First-principles data

Within r²SCAN, zinc beryllium indium sulfide (ZnBeIn₄S₈) [F4̄3m, cubic] is found to have a net moment of 0.0 μB/atom.